Computed values

formula  functional  remark  binding energy (at its deepest site, against the free atom, positive if bound) [eV]  energy relative to the free atom (at the transition state for passing through) [eV]
single Zn atom on freestanding pristine monolayer ZrS$_2$ in the 1T phase  RPBE on r2SCAN+rVV10 geometries  the same calculation in r2SCAN+rVV10 missed its lab check; may not be converged  -0.39  2.93